compound; space group; system; theory; remark; result
monoclinic Cu2GeS3; Cc; +1% biaxial strain in the (010) plane; PBEsol; without LO-TO splitting; highest zone-center phonon frequency 382 cm-1
barium aluminum tantalate; Fm-3m, no. 225; ε_[001] = +0.5%, uniaxial; CAM-B3LYP; -; calculated smallest direct gap 8.308 eV
ordered Mg₀.₅Hg₀.₅Se; Pmn2₁, no. 31; -; r2SCAN-L; -; formation energy -0.72 eV/atom
vanadium(II) sulfide; P-6m2, no. 187; -; r2SCAN; -; "elastic constant C33 440.1 GPa; elastic constant C44 133.0 GPa; highest zone-centre vibration of the computed cell 408.8 cm⁻¹; Poisson's ratio (Hill average) 0.207; longitudinal speed of sound in a polycrystal 8.167 km/s; transverse speed of sound in a polycrystal 4.964 km/s"
AuSe₂ (gold selenide); P6₃/mmc, no. 194; -; rev-vdW-DF2; -; density of states within about 0.2 eV of the Fermi level 0.581 states/eV per atom
ScNiGe (scandium nickel germanide); P-62m, no. 189; -; HSE06; -; calculated band gap 0.00 eV
Li₂LaRhO₄ (lithium lanthanum rhodium oxide); P2/m, no. 10; -; PBEsol; -; volume 11.4 Å³/atom
intermetallic NiIn₂; Fm-3m, no. 225; -; r2SCAN; doubtful; density of states within about 0.4 eV of the Fermi level 0.397 states/eV per atom